Simulation summary

1. Si dangling bond with three Si back-bonds in the near-interface region of Si(001) covered by Al2O3, 0.9 Å into the Si from interface 1, the upper (001) face of Si against Al2O3, total charge -1, reaction: Si-H + H in a bond of the channel → bare Si + H2: HISS (remark: one path at one site in one model; the atom ends bonded to another, not bare; the bonds that change differ from those named; the products have a lower arrangement; the same calculation in HSE06 missed its lab check) energy of the final state relative to the neutral dangling bond alone, H2 in the gas and an electron at the conduction edge of Si 0.07 eV